Crystal & Space group & System & Method & Remark & Result \\
\hline
S$_{8}$Sn$_{2}$TiZr & - & nanosheet, biaxial in-plane strain ε = +3% & DFT (r2SCAN) & - & strain energy per atom 18.43 meV per atom; average in-plane stress (tensile positive) 2.474 N/m \\
hexagonal GeHfRh & P$\bar{6}$2m, #189 & (10$\bar{1}$0)-plane biaxial strain: +1.5% & PET-OMat-S (machine-learned potential) & - & strain energy per atom 5.785 meV per atom; avg. in-plane stress (+ = tension) 3.634 GPa \\
MoCrS4 & P-6m2 & +2.4% biaxial strain in the (0001) plane & SevenNet-0+D3(BJ) (machine-learned potential) & - & strain energy per atom 12.22 meV per atom; avg. in-plane stress (+ = tension) 4.625 GPa \\
tetragonal MoO$_{6}$W & P4cc, #103 & +1% biaxial (001) strain at constant perpendicular cell length & DFT (LDA) & doubtful: it includes the strain energy of another functional's geometry & strain energy per atom 3.984 meV per atom \\